Computed values

Crystal; Space group; Case; Method; Remark; Result
hafnium nitride Hf₃N₄; Pnma; -; DFT (PBEsol); doubtful; unit-cell parameter a 9.691 Å
MoRhCo6; P4/mmm; -; PET-OMat-S (machine-learned potential); -; V/N 11.6 Å³/atom
C1 S2 Ta1 V1; P3m1; -; HSE06+D3(BJ); -; V/N 13.8 Å³/atom
La3AuN3; P4/mmm; +1.5% uniaxial strain along [100]; HSE03+SOC; -; "mean density of states in a window of roughly ±0.2 eV centred on EF 0.233 states/eV per atom; strain energy 2.069 meV atom⁻¹; uniaxial normal stress (compression negative) 2.434 GPa"